KScO₂ in P6₃/mmc (on the lattice of KLuO2) was studied in MVS, where its computed Eg (direct) equals 4.762 eV.